formula & space group & case & functional & remark & result \\
\hline
CsCl-type RuAl(110) / CsCl-type RhAl(110) junction & - & bottom layer first, strain at most 0.1%, close-packed rows parallel & RPBE & the same calculation in r2SCAN missed its lab check; an idealized interface & work of adhesion (between the lower RuAl and the upper RhAl) 3.96 J/m² \\
B-Ta2O5 & - & bromine-on-oxygen substitution (Br_{O}), 4e site, 2 × Ta at avg. 1.91 Å, all Δμ = 0 vs. the pure elements & r2SCAN with HSE06 band edges & not checked against measurements & formation energy with Fermi level in mid gap 3.37 eV; most stable charge with Fermi level in mid gap 1 e \\
otherwise clean Si(001)-2×1 & - & reaction SiH3* → SiH2* + H* (decomposition of an adsorbed fragment; the group's H moves to a surface Si atom that is three or more bonds from its site, and its Si atom bonds to a surface Si atom that is two bonds from its site) at the two atoms of one dimer (Ge-SiH3 and Ge-H), 2.36 nm² cell & rev-vdW-DF2//r2SCAN+rVV10 & not checked against measurements; a bare dimer is flat rather than buckled in some state & reaction energy -0.39 eV; reaction energy (to the product, at the best site found) -0.82 eV \\
CH3N(CH2)NH2/β-Mo2N(001) (mixed Mo/N termination) & - & - & rev-vdW-DF2 & this method missed its lab check & formation energy (against CH4(g), NH3(g) and H2(g)) 1.52 eV \\
B-doped monoclinic HfO2 (P21/c) with B on 6.25% of cation sites and charge-compensating vacancies on 1.56% of O sites & - & relaxed lattice parameters and positions (zero stress), one Hf30B2O63 SQS, no configurational averaging & r2SCAN & - & mean static permittivity (at fixed strain) 16.6; lowest principal static permittivity (at fixed strain) 14.5; middle principal static permittivity (at fixed strain) 17.0; highest principal static permittivity (at fixed strain) 18.3 \\
In-Ga-O in the amorphous phase (In:Ga at. ratio 3:1) & - & In atom (bonded to 5 O and 1 H; to 6 O without the defect; 2.05 Å from the defect) at an O vacancy holding two H (charge +2; as one H on metal and a hydroxyl; the missing O was bonded to 2 In and 2 Ga; nearest metals Ga at 2.0 Å, In at 2.2 Å, Ga at 2.2 Å, In at 2.7 Å and Ga at 3.4 Å) & HSE06 on r2SCAN geometries & such values missed their lab check, which had only other elements; a learned potential made the glass & quadrupole coupling C_Q of ¹¹⁵In -212 MHz \\
α-quartz SiO2 & P3221 & Be on Si's site, charge -1, spin 1/2, about C1 symmetry, nucleus: O with 1 Si at 1.61 Å and 1 Be at 1.65 Å, with the most spin & r2SCAN on HSE06 geometries & the sign means little, as η is near 1 & quadrupole coupling eQVzz/h of ¹⁷O 7.50 MHz \\
zinc-blende ZnS & F-43m & antimony-on-sulfur substitution (Sb_{S}), dopant-favourable growth limit, (Δμ_Sb, Δμ_S) = (-0.15, -1.97) eV with respect to the elements & r2SCAN with HSE06 band edges & not checked against measurements & formation energy with Fermi level at valence band top (charge +2) 0.57 eV; formation energy with Fermi level at valence band top (charge +1) 0.84 eV; formation energy with Fermi level at valence band top (charge -1) 3.36 eV; formation energy with Fermi level in mid gap 1.68 eV \\
gaseous Mo(MeCp)2⁻ & - & doublet, anion of: bis(methylcyclopentadienyl)molybdenum & ωB97X-D3(BJ) & - & Hirshfeld charge on the Mo atom 0.30 e; Hirshfeld charge on each methylcyclopentadienyl ligand -0.65 e; Hirshfeld spin population on the Mo atom 0.84; Hirshfeld spin population on each methylcyclopentadienyl ligand 0.08 \\
lone rhodium adatom at a B step on Rh(111) whose edge has aluminum in every second site & - & - & RPBE & the adatom is metastable, as it's lower once it enters or rearranges the surface; the added element's arrangement is assumed & energy at the step's foot relative to the terrace -0.834 eV \\
structural model 3 of SiO2 on (001)-oriented Si & - & Si atom (bonded to 1 F at 1.58 Å and 3 O at 1.60 to 1.62 Å; bonded to the added F; 3.8 Å into the amorphous SiO2 from the interface) at an O dangling bond (backed by one Si) with F in place of the O (charge 0; 5.4 Å into the amorphous SiO2 from the interface) in a stack & HSE06 ΔSCF & atoms' shifts narrowly missed their lab check; one small model of the interface; the frozen core made Si's shifts 12% too large in test molecules; includes this model's interface dipole & core-level Si 2p binding-energy shift (relative to the mean line inside the Si without the defect) 4.42 eV \\
gas-phase dissociation TaF5(OMe2) → TaF4(OMe2) + F & - & - & r2SCAN-D4//ωB97X-D3(BJ) & not checked against measurements & bond dissociation energy at 0 K 6.41 eV \\
transformation of H3PO4 + Si(OH)2(GeH3)2 into Si(OH)2(GeH3)(OP(O)(OH)2) + GeH4 with H2O as the solvent & - & solutes in molecular (undissociated) form, 1 M in pure water, implicit solvation only & DLPNO-CCSD(T)/CBS//B3LYP-D4 plus ωB97M-V/SMD solvation & checked against only a few measurements & Gibbs energy of reaction at 25 °C -104.2 kJ/mol \\
CH2CHCHCH* + O* → CHCHCHCH* + OH* on Ru(0001) & - & - & rev-vdW-DF2 & not checked against measurements & reaction energy (each species adsorbed separately) 0.28 eV \\
gas-phase electron-impact dissociative ionization Co(CO)2(NO) + e⁻ → CO⁺ + Co(CO)(NO) + 2e⁻ & - & - & PBE0-D3(BJ)//ωB97X-D3(BJ) & not checked against measurements & thermochemical threshold energy at 0 K 15.42 eV \\
reaction Ir(MeCp)(chd)* + O* → Ir(cyclo[C(CH2)CHCHCHCH])(chd)* + OH* on Ir(111) precovered with 5.0 O per nm² & - & 1.61 nm² cell, chd: 1,3-cyclohexadiene & r2SCAN+rVV10//rev-vdW-DF2 & the same calculation in rev-vdW-DF2 missed its lab check on clean surfaces' barriers; the clean surface's cell may differ in width & energy of the transition state less that on the clean surface, both relative to the gas 0.28 eV \\
InGaZnO4 & P2/m & vacancy of In, with its cations ordered, on the In site with 6 O neighbours at a mean 2.19 Å, net spin 2 μB at charge -1 and 1 μB at charge -2 & HISS + one-dimensional multiphonon theory with HSE06 coupling & one charge is never the lowest (negative U); from an extrapolated curve; near or past the s-wave limit, so it only shows fast capture; such values missed their lab check badly, and real capture can be far faster & direct multiphonon capture cross-section at 300 K (hole capture at charge -2) 1.7e-14 cm² \\
unsupported (111) nanosheet comprising 5 cationic layers of m-HfO2 (P21/c) & - & under -1.5% biaxial strain, clean surfaces & r2SCAN+rVV10 & not checked against measurements & in-plane stress along the cell's 7.15 Å edge (of the equally strained bulk crystal, positive if tensile) -6.77 GPa; in-plane stress perpendicular to the cell's 7.15 Å edge (of the equally strained bulk crystal, positive if tensile) -4.40 GPa; in-plane shear stress magnitude along the cell's 7.15 Å edge (of the equally strained bulk crystal) 1.08 GPa; surface stress along the cell's 7.15 Å edge (positive if tensile) 5.12 N/m; surface stress perpendicular to the cell's 7.15 Å edge (positive if tensile) 1.76 N/m; magnitude of the shear surface stress along the cell's 7.15 Å edge 1.73 N/m \\
gaseous ScCl2I⁺ & - & doublet, cation of: dichloroiodoscandium & ωB97X-D3(BJ) & - & Hirshfeld charge on the Sc atom 0.83 e; least positive Hirshfeld charge on one Cl atom -0.11 e; most positive Hirshfeld charge on one Cl atom -0.08 e; Hirshfeld charge on the I atom 0.36 e; Hirshfeld spin population on the Sc atom 0.01; lowest Hirshfeld spin population on one Cl atom 0.00 \\
bare Mo(110) & - & triethylaluminium adsorbed on a full inhibitor layer of aniline (bound by aniline → C6H6N* + ½ H2; 2.6 per nm²), less one molecule per cell,, 1.54 nm² cell & transition-state theory on rev-vdW-DF2//r2SCAN+rVV10 & not checked against measurements; with estimated vibrations & Arrhenius activation energy of molecular desorption (250 °C) 1.92 eV; log10 of the rate constant of molecular desorption in s⁻¹ (150 °C) -3.0; log10 of the rate constant of molecular desorption in s⁻¹ (250 °C) 1.4; log10 of the rate constant of molecular desorption in s⁻¹ (350 °C) 4.4 \\
reaction VO2Br(g) + e⁻ → VO2⁻(g) + Br(g) & - & - & r2SCAN-D4//ωB97X-D3(BJ) & not checked against measurements; the double hybrid and the other functionals disagree & thermochemical threshold energy at 0 K 1.88 eV \\
interstitial H near the interface between nitrided SiO2 and the polar faces of 4H-SiC & - & 1.2 Å into the amorphous SiO2 from interface 2, the C face, (000-1), of 4H-SiC against nitrided SiO2, bonded to 1 N at charge +1, bonded to 1 C at charge -1, Fermi level at the VBM of 4H-SiC, against H2 molecules & HISS & one site in one model; its depth differs with its charge; not checked against measurements & formation energy (charge +1) -1.85 eV \\
clean TiN(100) & - & reaction OctSH → C8H17S* + H* (by S-H scission, with the H going to the surface's N; OctSH = 1-octanethiol), in-plane cell area 1.78 nm² & rev-vdW-DF2//r2SCAN+rVV10 & not checked against measurements & reaction energy (from the separated reactants to the adsorbed products) -1.28 eV \\
interfacial C in the Ru(0001)/N-TiN(111) coincidence interface (N-terminated TiN) & - & one solute atom per 1.01 nm², with TiN strained 0.3% and 0.3% to fit a 16:13 surface-cell match at 13.9° rotation & r2SCAN & this method missed its lab check; an idealized interface, with no sites tried inside the TiN & Rice-Wang change in the work of separation per solute atom (negative if embrittling) (solute on the TiN fracture surface) -0.51 eV; change in the work of separation per area (solute on the TiN fracture surface) -0.08 J/m² \\
aqueous [SnF6]²⁻ ion & - & octahedral coordination, spin singlet & ωB97M-V/SMD//B3LYP-D4 with no outer waters & - & intrinsic atomic orbital charge on Sn 2.15 e; mean intrinsic atomic orbital charge per F ligand -0.69 e \\
acid hydrolysis of the Si–C bond in Si(OH)2F-CH2SiH3 (a cluster model of SiC or SiCO) by H3O⁺ in aqueous solution & - & 3 additional explicit water molecules, 1 M etchant, direct pathway without adduct formation & ωB97M-V/SMD//B3LYP-D4 & this method missed its lab check; probably too high, as the hydronium must stay beside the bond & electronic energy of the reactant complex relative to the separated reactants -39.1 kJ/mol; electronic energy of the first transition state relative to the separated reactants (H transfer) 110.9 kJ/mol; electronic energy of the intermediate relative to the separated reactants (with the bond whole) 93.7 kJ/mol; electronic energy of the product complex relative to the separated reactants -98.6 kJ/mol \\
asymmetric 40° grain boundary (8 -5 2)/(1 -3 1) in L10 TiAl & - & - & r2SCAN & without spin, though a magnetic state lies lower; its electronic or magnetic state is unsure & radius of the largest interstitial hole, to the nearest nucleus 2.22 Å \\
reaction Si(CH3)3(N(CH3)2)* → Si(CH3)2(N(CH3)2)* + CH3* on W(110) & - & - & r2SCAN+rVV10//rev-vdW-DF2 & not checked against measurements & reaction energy (each species adsorbed separately) -1.79 eV \\
fluorinated wurtzite ZnO(10-10) with 11.9 F/nm² & - & reaction ZnBr2* → Zn vacancy + ZnBr2(g) at a top Zn atom (originally bonded to 4 F and 1 O), 1.34 nm² slab cell & r2SCAN+rVV10 & not checked against measurements; a state may be metastable; the surface is metastable, as it has a lower form & desorption energy of the etch product 2.41 eV \\
wz-GaN:Be,Sn with 8.33% Be and 8.33% Sn as percentages of all cation sites & - & relaxed lattice parameters and positions (zero stress), one Ga40Be4Sn4N48 SQS, no configurational averaging & LDA & not checked against measurements & static permittivity perpendicular to c (at fixed strain) 10.34; static permittivity along c (at fixed strain) 11.59 \\
hawleyite (CdS) & - & tungsten-on-cadmium substitution (W_{Cd}) & DD-RSH-CAM & - & emission width at 300 K (hole capture at charge +1) 0.44 eV \\
Ga-Zn-O in the amorphous phase (Ga:Zn at. ratio 1:1) & - & O atom (bonded to 3 Ga at 1.84 to 1.89 Å), quenched, defect-free, sample ID 2 & r2SCAN & such values missed their lab check; a learned potential made the glass & quadrupole coupling C_Q of ¹⁷O 6.12 MHz; field-gradient asymmetry η 0.15 \\